DFT results

Formula  Symmetry  Method  Result
Pu2ZnCa3N6  C2/m  DFT (r2SCAN)  NN Pu–N separation 1.93 angstrom; NN Zn–N separation 1.97 angstrom; NN Ca–N separation 2.39 angstrom
Tl3Na2I3Br2  I4/mmm  r2SCAN+rVV10  NN Na–Br separation 2.77 angstrom; NN Tl–Br separation 3.29 angstrom; NN Tl–I separation 3.36 angstrom
Pt2SnSb  Pmma  DFT (r2SCAN)  NN Pt–Pt separation 2.75 angstrom; NN Pt–Sb separation 2.75 angstrom; NN Pt–Sn separation 2.76 angstrom
CuPd12Fe3  P4/mmm  DFT (r2SCAN)  NN Fe–Pd separation 2.68 angstrom; NN Pd–Pd separation 2.72 angstrom; NN Pd–Cu separation 2.73 angstrom
C23H28N2O5  C2  r2SCAN+rVV10  NN H–N separation 1.02 angstrom; NN C–H separation 1.08 angstrom; NN C–O separation 1.21 angstrom; NN C–C separation 1.39 angstrom
Pd8GeAs2  C2/m  DFT (r2SCAN)  NN Pd–As separation 2.43 angstrom; NN Pd–Ge separation 2.51 angstrom
CdCeBa2Se5  Cmc2_1  r2SCAN+rVV10  NN Cd–Se separation 2.56 angstrom; NN Ce–Se separation 2.78 angstrom; NN Ba–Se separation 3.21 angstrom
C16H10Cu3N7S3  P1  r2SCAN+rVV10  NN N–H separation 1.02 angstrom; NN C–H separation 1.08 angstrom; NN C–N separation 1.17 angstrom; NN N–N separation 1.34 angstrom; NN C–C separation 1.38 angstrom; NN C–S separation 1.64 angstrom
Cu4Mg4La5  I4/m  DFT (r2SCAN)  NN Mg–Cu separation 2.67 angstrom; NN La–Cu separation 2.92 angstrom
Hf4C2TeS  P-6m2  DFT (r2SCAN)  NN Hf–C separation 2.30 angstrom; NN Hf–S separation 2.68 angstrom; NN Hf–Te separation 2.93 angstrom
NpUTl2S6  P2_1/c  r2SCAN+rVV10  NN U–S separation 2.54 angstrom; NN Np–S separation 2.66 angstrom; NN Tl–S separation 3.15 angstrom
W2Nd2O9  P2_1/c  DFT (r2SCAN)  NN W–O separation 1.79 angstrom; NN Nd–O separation 2.36 angstrom